formula  space group  system  method  remark  m_h* (harmonic average over directions) [m₀]
TiSnO4  No. 30  -1.6% strain applied along the [010] axis  PBE  doubtful  1.836